DFT results

Compound, Space group, Case, Theory, Surface energy [J/m²]
LaPdAg2, I4/mmm, (105) surface, r2SCAN, 0.81